First-principles data

Task: estimate the HSE06 on r2SCAN geometries result for an In atom (bonded to 5 O; 3.45 Å from the defect) at an O vacancy (charge 0; the missing O was bonded to 3 In; nearest metals In at 1.7 Å, In at 2.1 Å, In at 3.4 Å, In at 3.6 Å and In at 3.8 Å) in amorphous ternary oxide containing indium and zinc in a mole ratio of 2 to 1 (remark: such values missed their lab check, which had only other elements; a learned potential made the glass; it may ionize in a larger cell).
Answer: QCC C_Q for In-115 111 MHz

Task: estimate the HSE06 on r2SCAN geometries result for an In atom (bonded to 5 O; 3.71 Å from the defect) at interstitial H (charge -1; as H on metal; nearest metals Zn at 1.6 Å, In at 1.9 Å, Ga at 2.8 Å, In at 2.9 Å and Ga at 3.0 Å) in amorphous phase of In-Ga-Zn-O with 4:1:1 cation stoichiometry (remark: such values missed their lab check, which had only other elements; a learned potential made the glass; usually not the lowest form at this charge; includes a lasting rearrangement of the glass).
Answer: QCC C_Q for In-115 -273 MHz

Q: What does HSE06 on r2SCAN geometries give for an In atom (bonded to 6 O; 3.48 Å from the defect) at an O vacancy holding one H (charge -1; as H on metal; the missing O was bonded to 2 In and 2 Ga; nearest metals In at 1.9 Å, Ga at 1.9 Å, Ga at 2.1 Å, In at 2.6 Å and Ga at 3.5 Å) in amorphous ternary oxide containing indium and gallium in a mole ratio of 2 to 1 (remark: such values missed their lab check, which had only other elements; a learned potential made the glass; metals trap two of the electrons, and in HSE06 such forms are almost never as stable as charge +1)?
A: The QCC C_Q for In-115 is -262 MHz.

Task: estimate the HSE06 on r2SCAN geometries result for an In atom (bonded to 5 O; 2.64 Å from the defect) at interstitial H (charge +1; as a hydroxyl; nearest metals Zn at 2.4 Å, In at 2.6 Å, Zn at 2.7 Å, In at 2.7 Å and In at 2.8 Å) in amorphous In-Zn oxide (In:Zn = 5:1) (remark: such values missed their lab check, which had only other elements; a learned potential made the glass).
Answer: QCC C_Q for In-115 -220 MHz

Q: What does r²SCAN give for an In atom (bonded to 6 O at 2.03 to 2.42 Å) in amorphous phase of In-Ga-Zn-O with 2:1:1 cation stoichiometry (defect-free, quenched sample 8) (remark: such values missed their lab check, which had only other elements; a learned potential made the glass; the sign means little, as η is near 1)?
A: The QCC C_Q for In-115 is -344 MHz and the asymmetry parameter of the nuclear quadrupole interaction is 0.95.

Q: What does LAK on r2SCAN geometries give for an In atom (bonded to 5 O; 3.80 Å from the defect) at an O vacancy (charge +2; the missing O was bonded to 1 In, 2 Ga and 1 Zn; nearest metals In at 2.2 Å, Ga at 2.3 Å, Ga at 2.3 Å, Zn at 2.4 Å and Ga at 3.2 Å) in amorphous phase of In-Ga-Zn-O with 1:2:1 cation stoichiometry (remark: such values missed their lab check, which had only other elements; a learned potential made the glass; includes a lasting rearrangement of the glass)?
A: The QCC C_Q for In-115 is -95 MHz.

Q: What does HSE06 on r2SCAN geometries give for an In atom (bonded to 5 O; 2.51 Å from the defect) at interstitial H (charge -1; as a hydroxyl; nearest metals Zn at 2.4 Å, Zn at 2.4 Å, Zn at 2.4 Å, Zn at 2.4 Å and In at 2.5 Å) in amorphous ternary oxide containing indium and zinc in a mole ratio of 1 to 2 (remark: such values missed their lab check, which had only other elements; a learned potential made the glass; it may ionize in a larger cell; metals trap two of the electrons, and in HSE06 such forms are almost never as stable as charge +1)?
A: The QCC C_Q for In-115 is 326 MHz.

Task: estimate the HSE06 on r2SCAN geometries result for an In atom (bonded to 4 O and 1 H; to 5 O without the defect; 1.84 Å from the defect) at an O vacancy holding one H (charge +1; as H on metal; the missing O was bonded to 2 In and 2 Zn; nearest metals Zn at 1.8 Å, In at 2.0 Å, In at 2.5 Å, Zn at 2.7 Å and In at 3.5 Å) in amorphous phase of In-Ga-Zn-O with 2:1:3 cation stoichiometry (remark: such values missed their lab check, which had only other elements; a learned potential made the glass).
Answer: QCC C_Q for In-115 182 MHz